DFT results

Task: estimate the r2SCAN+rVV10 result for a shorted capacitor of wurtzite Al0.67Sc0.33N (0001) between SrO-ended SrNbO3(001) electrodes (8 cation planes thick, ordered alloy with zigzag chains of the rarer cation, cubic perovskite SrNbO3 strained to fit the film, abrupt single-domain model) (remark: not checked against measurements; an electrode reconstructed; carriers spilled into the film in r2SCAN+rVV10, so barriers and fields reflect a pinned band edge, not the interface).
Answer: Pz(film center)/Pz(bulk) 77 %

Task: estimate the RPBE//rev-vdW-DF2 result for the reaction Al(CH3CH(CH2)CH3)3* + CuI* → Al(CH3CH(CH2)CH3)3I* + Cu* on Al-terminated θ-CuAl2(001) (remark: only an estimate, as no saddle converged; further bonds break past the saddle).
Answer: activation barrier from reactants adsorbed at infinite separation 1.77 eV

Q: What does PBEsol + transition-state theory with r2SCAN vibrations give for the Ni vacancy on Si-terminated MnP-type NiSi(101) (top atoms shifted to the lowest form found in the cut's own cell) (remark: the same calculation in r2SCAN missed its lab check on pure metals' adatoms; a lower path may exist; may depend on the cell's size; this form of the face wouldn't be stable in equilibrium)?
A: The log10 of the surface-defect hopping diffusivity in cm²/s at 300 °C, transverse to [010] is -20.8.

Q: What does HSE06 on r2SCAN+rVV10 geometries give for layered hexagonal (held flat) GaN with Sr on 8.33% of the cation sites and Zr on 8.33% of the cation sites (stress-free, one quasi-random Ga40Sr4Zr4N48 cell) (remark: not checked against measurements)?
A: The VBM relative to wurtzite, aligned at the anions is 0.31 eV and the CBM offset from the wurtzite phase with alignment at the anions is -0.12 eV.

Q: What does PBEsol on HSE06 geometries give for the phosphorus-hydrogen pair (P_{Si}–H_{i}) in 4H-CSi (space group P6_3mc, no. 186) (4H host, h site of the Si sublattice, +1 charge state, spin-1/2, near-C3v symmetry) (remark: this charge is never the stable one)?
A: The spin population summed over all C atoms is 0.38 electrons, the spin population summed over all H atoms is 0.04 electrons, the spin population summed over all P atoms is 0.35 electrons and the spin population summed over all Si atoms is 0.24 electrons.

Q: What does LAK with a full core hole on r2SCAN geometries give for an O atom (neighbours Ga at 1.89 Å (which has 4 O), Ga at 2.11 Å (5 O), In at 2.16 Å (5 O), Zn at 2.17 Å (4 O); 1.68 Å from the defect) at an O vacancy (charge +2; the missing O was bonded to 1 In, 1 Ga and 1 Zn; nearest metals Zn at 2.0 Å, Ga at 2.5 Å, In at 2.5 Å, Zn at 3.2 Å and Ga at 3.6 Å) in amorphous In-Ga-Zn-O (In:Ga:Zn = 4:2:3) (remark: such values missed their lab check; a learned potential made the glass)?
A: The O K-edge XAS onset shift vs. the same atom in the defect-free structure is 0.02 eV and the change in oxygen K-edge X-ray absorption centroid energy from that of the same atom without the defect is -0.09 eV.

Task: estimate the optB88-vdW//r2SCAN+rVV10 result for the reaction O-H* + SiH3(NiPr2) → O-SiH2(NiPr2)* + H2 (SiH3(NiPr2) = (diisopropylamino)silane) on OH-terminated amorphous SiO2 (4.1 OH nm⁻²) (1.45 nm² periodic slab model) (remark: not checked against measurements; one patch of a glass that a learned potential made; the gaseous product is hardly bound there; the slab has a lower form).
Answer: reaction energy with the products still adsorbed, referenced to the separated reactants -1.60 eV

Task: estimate the LC-ωPBE-D3(BJ)/SMD//B3LYP-D4 result for the Si–N bond-breaking reaction between HF and Si(OH)3-NHSiF3 (silicon nitride in the cluster approximation) under aqueous conditions (with 3 extra explicit water molecules and 1 M etchant, via an associative route) (remark: this method missed its lab check; the change with temperature is unreliable; ωB97M-V's Si-N barriers are far below those from measured etch rates).
Answer: decadic logarithm of the Eyring–Polanyi rate per bond in s⁻¹ at 80 °C with etchant at 1 mol dm⁻³ 2.4

Q: What does r2SCAN-D4//ωB97X-D3(BJ) give for the gas-phase dissociative electron attachment e⁻ + Bi(OtBu) → Bi + OtBu⁻ (remark: not checked against measurements)?
A: The thermochemical onset at 0 K is 0.52 eV.

Task: estimate the HSE06 + Boltzmann transport with a constant mean free path result for D019 Al3Y (relaxed using the r2SCAN functional) (remark: the same calculation in r2SCAN missed its lab check; so anisotropic that a polycrystal's value can lie far from the mean).
Answer: effective carrier density derived from the magnitude of the averaged Hall coefficient at 295 K 4.50 ×10²² cm⁻³ and μ_Hall/ℓ (T = 295 K, MFP ℓ in nm) 0.777 cm²/(V s)

Q: What does BEEF-vdW on rev-vdW-DF2 geometries give for an ordered monolayer of the carboxylic acid C13H10O2 (R-COOH → RCOO* + ½ H2, R = biphenyl-4-yl) on bare Mo(110) (3.58 molecules per nm², 1 per cell) (remark: this kind of calculation missed its lab check; such changes were mostly too negative; a carboxylate has bent over, and binds through its carbon too)?
A: The coating-induced work function change is -0.64 eV.

Task: estimate the transition-state theory on ωB97M-V//r2SCAN+rVV10 result for TiI4 adsorbed on amorphous Si3N4 with surface densities of 4.3 NH2 and 4.3 NH per nm² (1.16 nm² supercell, gas pressure 10 Pa) (remark: not checked against measurements; one patch of a glass that a learned potential made; the slab has a lower form).
Answer: log10 of the equilibrium fractional coverage of the molecular (non-dissociated) precursor state at 250 °C, ignoring its reactions -0.5

Task: estimate the r2SCAN with semicore states result for an O atom (bonded to 1 In, 1 Ga and 1 Zn at 1.83 to 2.05 Å) in amorphous In-Ga-Zn-O (In:Ga:Zn = 2:1:3) (melt-quench model no. 2, without defects) (remark: such values missed their lab check; a learned potential made the glass; the sign means little, as η is near 1).
Answer: ¹⁷O NMR quadrupolar coupling parameter C_Q 4.39 MHz

Q: What does transition-state theory on ωB97M-V//r2SCAN+rVV10 give for the reaction OH* + iPrOH → OiPr* + H2O (iPrOH = isopropanol) on OH-terminated amorphous Al2O3 (7.2 OH nm⁻²) (1.11 nm² supercell, gas pressure 10 Pa) (remark: not checked against measurements; one patch of a glass that a learned potential made; the slab has a lower form)?
A: The Arrhenius activation energy of the gaseous product's desorption step, 250 °C is 0.44 eV and the log10 of the first-order rate constant for desorption of the gaseous product in s⁻¹ at 250 °C is 11.8.

Q: What does r2SCAN on r2SCAN+rVV10 geometries give for a Cl atom (bonded to Mo, and to Ir of the surface; Cl-Mo 2.41 Å, Cl-surface Ir 2.39 Å; one of 2 alike) of intact adsorbed MoCl5 on adsorbate-free Ir(111) (coverage 0.98 × 10¹⁴ cm⁻²) (remark: may be in another magnetic state)?
A: The ground-state Bader charge of Cl is -0.40 e, the final-state partial charge on Cl from Bader analysis, including the charge of the core hole is 0.02 e and the ΔN_Bader of the adsorbate (core-hole state minus ground state, overestimates charge transfer) is 0.75.

Task: estimate the r2SCAN+rVV10 result for the band of the bend of OH bonded to two Hf (the highest in wavenumber of 5 such; one mode per cell) at the reacting site after the step O-HfCl3* + H2O → O-HfCl2(OH)* + HCl (earlier: HfCl4 binds at O-H and loses Cl as HCl) on hydroxylated monoclinic HfO2(-111), with 2.3 terminal OH and 2.3 bridging OH per nm² (1.3 nm² cell) (remark: not checked against measurements; the product may have lower forms).
Answer: infrared band strength per cell for out-of-plane polarisation 56 km/mol